With PBE, we obtain for aluminum substituting for silicon (AlSi) in β-Si3N4 (dopant: Al, 8.33%) (remark: doubtful: the moment doesn't fit the electron count, so bands are partly filled on this k-mesh) a net μ_spin per cell of 0.773 μ_B and a maximum site-projected spin moment of 0.196 μ_B.
With r²SCAN+D3(BJ), we obtain for carbon substituting for nitrogen (CN) (site 2 of 3) in Al5GaN6 (P31m) (dopant: C, 16.7%) a net μ_spin per cell of 1 μ_B and a maximum site-projected spin moment of 0.194 μ_B.
Calculations on a neutral arsenic monovacancy (VAs) (site 4 of 4) in Ga5AlAs6 (R3) (48-atom host supercell) with r2SCAN (remark: doubtful) yield a net μ_spin per cell of 0.250 μ_B and a maximum site-projected spin moment of 0.019 μ_B.
Calculations on antimony substituting for germanium (SbGe) in Mg2Zn2SiGeS8 (C2/m) (substituted fraction x = 1/4) with r²SCAN+D3(BJ)-ATM (remark: doubtful: the moment doesn't fit the electron count, so bands are partly filled on this k-mesh) yield a net μ_spin per cell of 0.750 μ_B and a maximum site-projected spin moment of 0.102 μ_B.
Calculations on a neutral Ga vacancy (site 4 of 4) in Ga2AlAs3 (P1) (24-atom cell) with PBEsol (remark: doubtful) yield a net μ_spin per cell of 0.163 μ_B and a maximum site-projected spin moment of 0.029 μ_B.
Calculations on As substituting for S in rock-salt MgS (Fm-3m) (3.7% As) with PBE yield a net μ_spin per cell of 1 μ_B and a maximum site-projected spin moment of 0.307 μ_B.
With rSCAN, we obtain for a neutral arsenic monovacancy (VAs) in Al2PAs (R3m) (+1.2% biaxial strain in the (0001) plane (cubic {111}), 52-atom supercell) a net μ_spin per cell of 1 μ_B and a maximum site-projected spin moment of 0.142 μ_B.
Calculations on a neutral Mo vacancy (site 2 of 3) in WMo3S4Te4 (Pm) (24-atom cell) with LDA (remark: doubtful) yield a net μ_spin per cell of 0.304 μ_B and a maximum site-projected spin moment of 0.138 μ_B.
With LDA, we obtain for cobalt substituting for ruthenium (CoRu) (next to 6 Ge, 6 Ru and 1 Si) in Ru4Ge3Si (R3) (substituted fraction x = 1/16) a net μ_spin per cell of 1.013 μ_B and a maximum site-projected spin moment of 0.646 μ_B.
Calculations on a neutral silicon monovacancy (VSi) in GeSiO4 (C2) (36-atom host supercell) with PBE yield a net μ_spin per cell of 2 μ_B and a maximum site-projected spin moment of 0.824 μ_B.
Calculations on a neutral aluminum monovacancy (VAl) (site 3 of 3) in Ga3Al3NAs5 (Pmm2) (24-atom host supercell) with PBE (remark: doubtful) yield a net μ_spin per cell of 0.403 μ_B and a maximum site-projected spin moment of 0.070 μ_B.
Calculations on phosphorus substituting for tellurium (PTe) (next to 3 In) in InGaSeTe (P3m1) (dopant: P, 12.5%) with LDA (remark: doubtful) yield a net μ_spin per cell of 0.239 μ_B and a maximum site-projected spin moment of 0.012 μ_B.
Calculations on Cl substituting for O (site 2 of 2) in BaSr2Ti3O9 (P-3m1) (1 in 18) with HSE06 (remark: doubtful) yield a net μ_spin per cell of 0.500 μ_B and a maximum site-projected spin moment of 0.110 μ_B.
With PBEsol, we obtain for Ga substituting for Ge (site 2 of 2) in HfZrGe2O8 (I-4) (1 in 4) (remark: doubtful) a net μ_spin per cell of 0.001 μ_B and a maximum site-projected spin moment of 0.000 μ_B.
With r2SCAN, we obtain for a neutral aluminum monovacancy (VAl) in Ga3AlN2P2 (Cm) (32-atom host supercell) a net μ_spin per cell of 1 μ_B and a maximum site-projected spin moment of 0.310 μ_B.
Calculations on a neutral C interstitial in graphite (C) (P63/mmc) (36-atom cell) with rev-vdW-DF2 yield a net μ_spin per cell of 1.959 μ_B and a maximum site-projected spin moment of 0.157 μ_B.
With PBEsol, we obtain for a neutral Zr vacancy in ZrTiGe2O8 (Immm) (48-atom cell) (remark: doubtful: the moment doesn't fit the electron count, so bands are partly filled on this k-mesh) a net μ_spin per cell of 2.889 μ_B and a maximum site-projected spin moment of 0.467 μ_B.
With r2SCAN, we obtain for nickel substituting for cobalt (NiCo) in CoSb3 (Im-3) (dopant: Ni, 12.5%) (remark: doubtful) a net μ_spin per cell of 0.488 μ_B and a maximum site-projected spin moment of 0.141 μ_B.
Calculations on titanium substituting for indium (TiIn) in LiInO2 (I41/amd) (dopant: Ti, 25%) with RPBE+U yield a net μ_spin per cell of 1 μ_B and a maximum site-projected spin moment of 0.921 μ_B.
Calculations on indium substituting for tin (InSn) in Ba2SnTiO6 (Fm-3m) (substituted fraction x = 1/4) with PBE (remark: doubtful) yield a net μ_spin per cell of 0.269 μ_B and a maximum site-projected spin moment of 0.015 μ_B.
With PBEsol, we obtain for a neutral iodine monovacancy (VI) in vacancy-ordered double perovskite Rb2PtI6 (36-atom host supercell) (remark: doubtful) a net μ_spin per cell of 0.387 μ_B and a maximum site-projected spin moment of 0.128 μ_B.
Calculations on a neutral single vacancy (VSi) (site 1 of 3) in open-framework Si (Si24) (36-atom host supercell) with rSCAN (remark: doubtful: the moment doesn't fit the electron count, so bands are partly filled on this k-mesh) yield a net μ_spin per cell of 1.547 μ_B and a maximum site-projected spin moment of 0.220 μ_B.
Calculations on carbon substituting for nitrogen (CN) (next to 3 Ge) in Ge3Si3N8 (P-6) (substituted fraction x = 1/16) with LDA yield a net μ_spin per cell of 1 μ_B and a maximum site-projected spin moment of 0.672 μ_B.
Calculations on Pb substituting for Sc (site 1 of 2) in Y2Sc2AlN5 (Cm) (25% Pb) with vdW-DF-cx (remark: doubtful: the moment doesn't fit the electron count, so bands are partly filled on this k-mesh) yield a net μ_spin per cell of 0.792 μ_B and a maximum site-projected spin moment of 0.133 μ_B.